Computed values

r²SCAN gives intermetallic FePt12Zn3 (P4/mmm, #123) a log moment slope with log volume of 0.72 and a hydrostatic bulk modulus of 238 GPa.